V_N near the Si3N4/Al0.25Ga0.75N interface on the polar faces of Al0.25Ga0.75N, in Al0.25Ga0.75N, 3.3 Å from interface 2 (Al0.25Ga0.75N (000-1), N face, against Si3N4), 1 Al + 3 Ga neighbours by HSE06 hybrid DFT (remark: one site in one model) => net spin moment (charge state +3) 0.00 μB, shortest distance across the vacancy, Al-Ga (charge state +3) 3.64 Å